Simulation summary

Ni5Pt2 (C2/m)
functional: r2SCAN
states at the Fermi level: 1.06 per eV per atom

orthorhombic EuZrSe<sub>3</sub> (Pnma)
functional: r2SCAN
formation energy: -1.87 eV/atom

tetragonal Y<sub>2</sub>Ni<sub>4</sub>PtGe<sub>3</sub> (P-4m2)
functional: r2SCAN
interband ε2 (3 eV): 8.0
interband ε2 (5 eV): 8.0

Tl2SrNpF8 (Pmmm)
functional: r2SCAN
electron density of states mass: 20 m_e
effective density of conduction states at 300 K: 2.3e+21 per cm³
distance to the next conduction band of its spin: 0.00 eV
distance to the conduction bottom of the other spin: 0.85 eV
hole mass: 6.1 m_e
hole density of states mass: 4.3 m_e

Ho2BiO2 (I4/mmm)
functional: r2SCAN
width of hyperbolic range: 2.00 eV
mean interband ε2 from 800 to 2500 nm: 2.0

orthorhombic Ti<sub>3</sub>V<sub>3</sub>Sb<sub>2</sub> (Pmm2)
functional: r2SCAN
states at Fermi level with spin-orbit coupling: 1.05 per eV per atom

orthorhombic Sr<sub>2</sub>Ni<sub>2</sub>Rh (Immm)
functional: r2SCAN
states at the Fermi level: 0.48 per eV per atom

tetragonal CaRhAl<sub>4</sub>Si<sub>2</sub> (P4/mmm)
functional: r2SCAN
unscreened plasma energy of free electrons: 3.50 eV
least unscreened plasma energy over polarisations: 2.54 eV
lowest plasmon: 16.00 eV
sunlight absorbed by an opaque piece: 47 %
daylight through a 10 nm film: 20 %
width of hyperbolic range: 0.00 eV